{"formula": "InGaZnO4 with an amorphous structure", "case": "O atom (bonded to 2 Ga and 1 Zn; 3.70 Å from the defect) at interstitial H (charge +1; as a hydroxyl; nearest metals In at 2.4 Å, Zn at 2.5 Å, Zn at 2.6 Å, In at 2.6 Å and Ga at 2.7 Å)", "xc": "DFT-r2SCAN", "remark": "not checked against measurements; a learned potential made the glass; without the cell's charged background, about 0.2 eV higher per unit of positive charge; with the core hole its sign may differ", "initial-state chemical shift of the O 1s binding energy from its mean in the defect-free film [eV]": 0.60, "initial-state oxygen 1s core-electron binding energy minus that of the same atom without the defect [eV]": 0.14}
{"formula": "non-crystalline In–Ga–Zn oxide with [In]:[Ga]:[Zn] = 1:3:2", "case": "O atom (bonded to 1 In, 2 Ga and 1 Zn; 2.83 Å from the defect) at an O vacancy holding one H (charge -1; as H on metal; the missing O was bonded to 3 Ga and 1 Zn; nearest metals Ga at 2.0 Å, Ga at 2.2 Å, Ga at 2.4 Å, Zn at 2.4 Å and Ga at 3.0 Å)", "xc": "DFT-r2SCAN", "remark": "not checked against measurements; a learned potential made the glass; it may ionize in a larger cell; metals trap two of the electrons, and in HSE06 such forms are almost never as stable as charge +1; includes a lasting rearrangement of the glass; without the cell's charged background, about 0.2 eV higher per unit of positive charge; with the core hole its sign may differ", "initial-state chemical shift of the O 1s binding energy from its mean in the defect-free film [eV]": 0.10, "initial-state oxygen 1s core-electron binding energy minus that of the same atom without the defect [eV]": -0.19}
{"formula": "a-InZnO (In:Zn = 1:3)", "case": "O atom (bonded to 1 In and 3 Zn; to 2 In and 2 Zn without the defect; 2.40 Å from the defect) at an O vacancy holding one H (charge +1; as H on metal; the missing O was bonded to 1 In and 3 Zn; nearest metals In at 1.9 Å, Zn at 2.0 Å, Zn at 2.0 Å, Zn at 2.3 Å and Zn at 3.4 Å)", "xc": "DFT-r2SCAN", "remark": "not checked against measurements; a learned potential made the glass; includes a lasting rearrangement of the glass; without the cell's charged background, about 0.2 eV higher per unit of positive charge; with the core hole its sign may differ", "initial-state chemical shift of the O 1s binding energy from its mean in the defect-free film [eV]": 0.39, "initial-state oxygen 1s core-electron binding energy minus that of the same atom without the defect [eV]": 0.16}
{"formula": "amorphous In-Ga-Zn oxide (In:Ga:Zn = 1:1:4)", "case": "O atom (bonded to 4 Zn; 3.17 Å from the defect) at an O vacancy holding two H (charge +2; as one H on metal and a hydroxyl; the missing O was bonded to 1 Ga and 2 Zn; nearest metals Ga at 1.8 Å, Zn at 1.9 Å, Zn at 2.9 Å, Ga at 3.3 Å and Zn at 3.4 Å)", "xc": "DFT-r2SCAN", "remark": "not checked against measurements; a learned potential made the glass; without the cell's charged background, about 0.2 eV higher per unit of positive charge; with the core hole its sign may differ", "initial-state chemical shift of the O 1s binding energy from its mean in the defect-free film [eV]": 0.10, "initial-state oxygen 1s core-electron binding energy minus that of the same atom without the defect [eV]": 0.09}
{"formula": "amorphous Ga-Zn oxide (Ga:Zn = 1:2)", "case": "O atom (of a hydroxyl; neighbours Zn at 2.06 Å (which has 4 O), Zn at 2.21 Å (4 O), Zn at 2.30 Å (5 O); H at 0.973 Å; 0.97 Å from the defect) at interstitial H (charge +1; as a hydroxyl; nearest metals Zn at 2.5 Å, Zn at 2.5 Å, Zn at 2.7 Å, Zn at 2.9 Å and Zn at 3.2 Å)", "xc": "DFT-r2SCAN", "remark": "not checked against measurements; a learned potential made the glass; includes a lasting rearrangement of the glass; without the cell's charged background, about 0.2 eV higher per unit of positive charge; with the core hole its sign may differ", "initial-state chemical shift of the O 1s binding energy from its mean in the defect-free film [eV]": 0.62, "initial-state oxygen 1s core-electron binding energy minus that of the same atom without the defect [eV]": 0.97}
{"formula": "non-crystalline In–Ga–Zn oxide with [In]:[Ga]:[Zn] = 2:1:1", "case": "O atom (bonded to 1 In and 2 Ga; 3.27 Å from the defect) at an O vacancy (charge 0; the missing O was bonded to 1 Ga and 2 Zn; nearest metals Ga at 1.6 Å, Zn at 1.6 Å, Zn at 2.8 Å, Zn at 3.0 Å and Zn at 3.3 Å)", "xc": "DFT-r2SCAN", "remark": "not checked against measurements; a learned potential made the glass; with the core hole its sign may differ", "initial-state chemical shift of the O 1s binding energy from its mean in the defect-free film [eV]": 0.04, "initial-state oxygen 1s core-electron binding energy minus that of the same atom without the defect [eV]": -0.20}
{"formula": "amorphous In-Ga-Zn oxide (In:Ga:Zn = 2:2:1)", "case": "O atom (bonded to 3 In and 1 Zn; 2.11 Å from the defect) at interstitial H (charge +1; as a hydroxyl; nearest metals In at 2.5 Å, In at 2.7 Å, In at 2.7 Å, In at 2.7 Å and Zn at 2.7 Å)", "xc": "DFT-r2SCAN", "remark": "not checked against measurements; a learned potential made the glass; includes a lasting rearrangement of the glass; without the cell's charged background, about 0.2 eV higher per unit of positive charge; with the core hole its sign may differ", "initial-state chemical shift of the O 1s binding energy from its mean in the defect-free film [eV]": 0.10, "initial-state oxygen 1s core-electron binding energy minus that of the same atom without the defect [eV]": 0.24}